First-principles data

At the r2SCAN level, YNiGa4 [Cmcm] shows an rms atomic displacement of yttrium per Cartesian direction at 0 K of 0.040 angstrom, an rms atomic displacement of nickel per Cartesian direction at 0 K of 0.042 angstrom and an rms atomic displacement of gallium per Cartesian direction at 0 K of 0.045 angstrom. According to r2SCAN+U, GaCrMoO6 [P42nm] has an rms atomic displacement of gallium per Cartesian direction at 0 K of 0.037 angstrom, an rms atomic displacement of chromium per Cartesian direction at 0 K of 0.036 angstrom, an rms atomic displacement of molybdenum per Cartesian direction at 0 K of 0.031 angstrom and an rms atomic displacement of oxygen per Cartesian direction at 0 K of 0.052 angstrom. At the r2SCAN level, Heusler Ru2MnGe shows an rms atomic displacement of ruthenium per Cartesian direction at 0 K of 0.033 angstrom, an rms atomic displacement of manganese per Cartesian direction at 0 K of 0.037 angstrom and an rms atomic displacement of germanium per Cartesian direction at 0 K of 0.036 angstrom. According to r2SCAN+rVV10, SrCaZnBi2 [Cmc21] has an rms atomic displacement of strontium per Cartesian direction at 0 K of 0.050 angstrom, an rms atomic displacement of calcium per Cartesian direction at 0 K of 0.053 angstrom, an rms atomic displacement of zinc per Cartesian direction at 0 K of 0.051 angstrom and an rms atomic displacement of bismuth per Cartesian direction at 0 K of 0.036 angstrom. According to r2SCAN+rVV10, Ba2CaAl2P4 [C2/m] has an rms atomic displacement of barium per Cartesian direction at 0 K of 0.041 angstrom, an rms atomic displacement of calcium per Cartesian direction at 0 K of 0.051 angstrom, an rms atomic displacement of aluminum per Cartesian direction at 0 K of 0.052 angstrom and an rms atomic displacement of phosphorus per Cartesian direction at 0 K of 0.051 angstrom. At the r2SCAN level, RhIn3 [P42/mnm] shows an rms atomic displacement of rhodium per Cartesian direction at 0 K of 0.035 angstrom and an rms atomic displacement of indium per Cartesian direction at 0 K of 0.045 angstrom. According to r2SCAN+rVV10, Mn2Ga2S5 [P-3m1] has an rms atomic displacement of manganese per Cartesian direction at 0 K of 0.053 angstrom, an rms atomic displacement of gallium per Cartesian direction at 0 K of 0.044 angstrom and an rms atomic displacement of sulfur per Cartesian direction at 0 K of 0.053 angstrom. At the r2SCAN+rVV10 level, Ba3GaS4Br [Pnma] shows an rms atomic displacement of barium per Cartesian direction at 0 K of 0.042 angstrom, an rms atomic displacement of gallium per Cartesian direction at 0 K of 0.042 angstrom, an rms atomic displacement of sulfur per Cartesian direction at 0 K of 0.059 angstrom and an rms atomic displacement of bromine per Cartesian direction at 0 K of 0.050 angstrom. According to r2SCAN+rVV10, Ca3TeS2 [P-3m1] has an rms atomic displacement of calcium per Cartesian direction at 0 K of 0.051 angstrom, an rms atomic displacement of tellurium per Cartesian direction at 0 K of 0.038 angstrom and an rms atomic displacement of sulfur per Cartesian direction at 0 K of 0.053 angstrom. According to r2SCAN, FePS [Pmn21] has an rms atomic displacement of iron per Cartesian direction at 0 K of 0.035 angstrom, an rms atomic displacement of phosphorus per Cartesian direction at 0 K of 0.042 angstrom and an rms atomic displacement of sulfur per Cartesian direction at 0 K of 0.041 angstrom. At the r2SCAN level, Heusler YAu2In shows an rms atomic displacement of yttrium per Cartesian direction at 0 K of 0.042 angstrom, an rms atomic displacement of gold per Cartesian direction at 0 K of 0.043 angstrom and an rms atomic displacement of indium per Cartesian direction at 0 K of 0.041 angstrom. At the r2SCAN+rVV10 level, PbS [P63mc] shows an rms atomic displacement of lead per Cartesian direction at 0 K of 0.040 angstrom and an rms atomic displacement of sulfur per Cartesian direction at 0 K of 0.061 angstrom.